First-principles data

DFT-r2SCAN run on tetragonal CsAgF3 (I4/mcm, tetragonal), +2.4% (001) biaxial strain, out-of-plane dimension fixed finished: mean distance to the closest neighbouring atom = 2.322 Å, d_min(Cs–first shell) = 3.171 Å, maximum first-shell Cs–neighbour separation r_max = 3.243 Å